At the r²SCAN+rVV10 level, the coincidence interface of Al3Sc(111) with two sheets of graphene (matched at 3:16 surface cells, rotated by 30°, graphene strained by 1.8% and 1.8%) (remark: not checked against measurements; an idealized interface) shows a work of separation on the Al3Sc side of the interface, with the Al3Sc interfacial layer left behind of 2.62 J/m^2. At the r²SCAN+rVV10 level, the coincidence interface of Al3Sc(111) with N-terminated WC-type TaN(0001) (matched at 1:4 surface cells, rotated by 0°, TaN strained by -1.6% and -1.6%) (remark: not checked against measurements; an idealized interface) shows a work of separation on the Al3Sc side of the interface, with the Al3Sc interfacial layer left behind of 3.01 J/m^2. At the r²SCAN+rVV10 level, the coincidence interface of Al3Sc(111) with Si-terminated 3C-SiC(111) (matched at 4:13 surface cells, rotated by 13.9°, SiC strained by 4.1% and 4.1%) (remark: not checked against measurements; an idealized interface; the partner is strained, as a thick film wouldn't be) shows a work of separation on the Al3Sc side of the interface, with the Al3Sc interfacial layer left behind of 2.60 J/m^2. According to PBEsol, the coincidence interface of Al3Sc(111) with Ti-terminated TiN(111) (matched at 1:4 surface cells, rotated by 0°, TiN strained by -3.4% and -3.4%) (remark: not checked against measurements; an idealized interface; the partner is strained, as a thick film wouldn't be; its electronic or magnetic state is unsure) has a work of separation on the Al3Sc side of the interface, with the Al3Sc interfacial layer left behind of 2.85 J/m^2.